Simulation summary

* CuAsTe (Pnma), (100) surface: RPBE DFT-RPBE adsorption energy E_ads of O 1.53 eV
* Sn₁₅In₃₁MoSbTe₁₆ (P1, #1): r2SCAN+rVV10 density ρ 5.52 g/cm3, energy relative to competing phases 69 meV/atom, E_coh 3.02 eV/atom, electronic density of states at the Fermi level N(E_F) 0.01 per eV per atom
* Y3Ga5GeO14 (P321), no spin: r²SCAN E_form -2.62 eV/atom
* ZrYAs₂ (R3̄m, #166): r2SCAN, at 300 K with vibrations phonon-corrected volume V at 300 K from the r2SCAN meta-GGA 22.44 Å^3/atom
* Ga₂BeSi₂O₈ (110) surface (I4₁/acd, #142): r²SCAN specific surface energy 1.40 J m-2
* Cr2Br3Cl3 (R3): r2SCAN+U+rVV10 maximum local moment m_max 2.80 μB, magnetic polarization J 0.36 T, energetic preference for ferromagnetism over the lowest-lying alternative ordering 1 meV per magnetic atom
* Al₅Ga₃O₁₂ (C2/m, #12), He in an interstitial position (Heᵢ): r²SCAN He–host binding energy for a single guest atom -1.23 eV, lattice volume expansion due to a single helium interstitial 3.7 Å3, change in total magnetic moment of the cell on adding one He atom 0.00 μB
* Mg₇Br₁₂ (R3̄, #148): r2SCAN+rVV10 calculated smallest direct gap 2.47 eV
* TbPdIn (P-62m): r²SCAN (remark: 4f moments left out) magnetization M 0.00 μ_B/atom
* Ta₂Cs₃As₄O₁₂Cl (R3̄m, #166): r²SCAN V/N 19.6 Å^3/atom
* Cd₄S₇ (R3, #146): r²SCAN V/N 22.6 Å^3/atom
* ZrMo₂O₈ (zirconium(IV) molybdate) (C2, #5): G0W0@r2SCAN (with r2SCAN's spin-orbit coupling added) calculated G0W0+SOC direct band gap 4.19 eV, lowest direct bandgap relative to the fundamental bandgap (one-shot GW with spin-orbit interaction) 0.94 eV